DFT results

In the lab, the (110) surface of AlSb (F-43m) shows an electron affinity of 3.65 eV (single crystal, (110) face, photoelectric threshold minus gap). With PW91, we obtain for the (110) surface of AlSb in F-43m (13.2 Å film) an electron affinity of 3.93 eV.
With DFT (r2SCAN), we obtain for GaAlSb2 (11-20) in P3m1, #156 (d_slab = 8.8 Å) an electron affinity of 3.96 eV.
With hybrid DFT (HSE06), we obtain for B1 LiCl (001) (d_slab = 10.3 Å) an electron affinity of 1.04 eV.
Calculations on a two-dimensional crystal of WMoTe3Se with PW91 (remark: doubtful) yield an electron affinity of 3.69 eV.
Experiment gives PbSe (Fm-3m) an electron affinity of 4.2 eV. With hybrid DFT (HSE06), we obtain for rock-salt PbSe (110) (d_slab = 8.8 Å) an electron affinity of 3.37 eV.
Calculations on a sheet of Si2AsP with PBE0@PBE (remark: doubtful) yield an electron affinity of 3.24 eV.
Experiment gives BaSe (cubic, Fm-3m) an electron affinity of 0.95 eV (298 K). Calculations on B1 BaSe (001) (d_slab = 13.3 Å) with r2SCAN+D3(BJ) yield an electron affinity of 2.12 eV.
Experiment gives BeO (P63mc) an electron affinity of 1.5 eV. With DFT-PBEsol, we obtain for wurtzite BeO (10-10) (d_slab = 7.0 Å) an electron affinity of 1.44 eV.
Measurements on GaSe (phase not stated) find an electron affinity of 3.35 eV. With DFT (LDA), we obtain for a two-dimensional crystal of gamma-GaSe in R3m, #160 (number of layers: 3) (remark: doubtful) an electron affinity of 4.46 eV.
When SnSe2 (P-3m1) is measured, the electron affinity is 5.18 eV (n-type). With r2SCAN+D3(BJ), we obtain for a two-dimensional crystal of 1T-SnSe2 (number of layers: 2) an electron affinity of 5.33 eV.
Measurements on Ta2O5 (phase not stated) find an electron affinity of 3.3 eV. With revTPSS, we obtain for Ta2O5 (010) in Pmmn, #59 (d_slab = 19.5 Å) an electron affinity of 4.59 eV.
When ZrO2 (phase not stated) is measured, the electron affinity is 2.4 eV. Calculations on the (100) surface of ZrO2 in P42/nmc (10.8 Å film) with PBE0@PBE yield an electron affinity of 1.22 eV.
Calculations on Ga2AlPSb2 (11-20) in P3m1, #156 (d_slab = 4.2 Å) with RPBE yield an electron affinity of 3.62 eV.
Calculations on a two-dimensional crystal of PbHgSe2 in R3m, #160 (layer number N = 1) with DFT (LDA) (remark: doubtful) yield an electron affinity of 5.01 eV.
With SCAN, we obtain for ScInN2 (110) in P4/mmm, #123 (d_slab = 9.1 Å) an electron affinity of 3.67 eV.
With HSE06@PBE, we obtain for thortveitite-type Y2Si2O7 (110) (d_slab = 5.4 Å) an electron affinity of 2.08 eV.